Calculated properties

| crystal | symmetry | system | observed | method | remark | result |
|---|---|---|---|---|---|---|
| Ga2Ge2O7 | P-1 | hydrogen at an interstitial site (H_i) | - | r2SCAN, against HSE06's band edges | - | ΔE_form(H_i, q = +1, EF = E_VBM) for a H2 gas reservoir -2.10 eV |
| BiCu2O4 | I4_1/a | (211) facet | - | r2SCAN+U+rVV10 | - | surface formation energy 1.1 J/m2 |
| Li2Mg10N3F13 | I4/mmm | - | - | derived from HSE06, and from the study of self-trapping (r2SCAN+rVV10, with the carrier's self-interaction removed) | - | calculated Eg − STH level depth 1.77 eV |
| NiPtSiP2Se | Pca2_1 | - | - | r2SCAN+rVV10 | - | G 104 GPa; elastic modulus (E) 254 GPa |
| LiSn2Te3 | P4/mmm | (001) facet | - | r²SCAN | - | surface formation energy 0.1 J/m2 |
| Tl3Zr6N4 | P6_3/mmc | - | - | r²SCAN | - | density 9.35 g/cm^3; energy above the convex hull of competing phases 82 meV per atom; atomisation energy per atom 5.79 eV atom⁻¹; density of states at the Fermi level 0.55 per eV per atom |
| SrPt2As2 | I4/mmm | - | - | r²SCAN | - | cell volume per atom 21 Å3/atom |
| Ba9MnSn9Ge8 | R3m | - | - | r²SCAN | - | cell volume per atom 32 Å3/atom |
| Cu2PtSiSe4 | I-42m | - | - | HSE | - | density 6.51 g/cm^3; energy above the convex hull of competing phases 184 meV per atom |
| PdCrO4 | Cmmm | - | - | r²SCAN | - | density 6.18 g/cm^3; energy above the convex hull of competing phases 37 meV per atom; atomisation energy per atom 4.45 eV atom⁻¹ |
| Mg6ThO8 | P4/nmm | - | - | r2SCAN+U | - | density 5.31 g/cm^3 |
| Na2HgGeO4 | Pmn2_1 | - | - | r²SCAN | - | bulk modulus 71 GPa |
| CoPdPt | P3m1 | - | - | r²SCAN | the magnetic order is undecided | magnetic moment per atom 0.0 μ_B/atom |
| As2Se3 | P2_12_12 | - | As2Se3 (amorphous): optical gap 1.8 eV (bulk glass); As2Se3 (phase not stated): smallest direct gap 2.0 eV (single crystal, 300 K, optical absorption) | HSE | - | calculated Eg^dir 1.94 eV; calculated fundamental gap including spin–orbit effects 1.72 eV |
| Ba4O(O2)3 | C2/m | - | - | r²SCAN | - | ΔEf -2.2 eV atom⁻¹ |
| HfNi4Cu | F-43m | - | - | r²SCAN | - | root-mean-square Fermi speed ⟨v_F²⟩^(1/2) 3.51 10⁵ m/s; plasma frequency along the a axis 3.94 eV; b-axis plasma energy ħω_p 3.94 eV; plasma frequency for light polarized along c 3.94 eV |
| Co3Ru | P6_3/mmc | - | - | r²SCAN | - | highest magnetic moment on any atom 1.94 μ_B; magnetization 1.63 T; absolute spin polarisation at the Fermi level 32 %; E(lowest non-FM order) − E(FM) 19.3 meV per magnetic atom |
| Zn2GaPN4 | I-4 | - | - | r2SCAN+rVV10 | - | density 5.67 g/cm^3; energy above the convex hull of competing phases 11 meV per atom; atomisation energy per atom 4.29 eV atom⁻¹ |
| GdZr7O15F | Cm | - | - | r²SCAN | - | density 6.22 g/cm^3; energy above the convex hull of competing phases 58 meV per atom; atomisation energy per atom 7.35 eV atom⁻¹ |
| KHg4Ga5S12 | P1 | (01-1) surface | - | r²SCAN | - | surface formation energy 0.4 J/m2 |
| Pt3Cu5 | P6_3/mmc | - | - | r²SCAN | - | density 14.24 g/cm^3; energy above the convex hull of competing phases 40 meV per atom; atomisation energy per atom 4.69 eV atom⁻¹; density of states at the Fermi level 0.45 per eV per atom |
| CuPS3 | P4_2/mnm | spin-restricted | - | r²SCAN | - | ΔEf -0.3 eV atom⁻¹ |
| Ti8P9 | C2/m | - | - | r²SCAN | - | cell volume per atom 16 Å3/atom |
| LaWN3 | Pna2_1 | - | - | HSE | - | cell volume per atom 13 Å3/atom |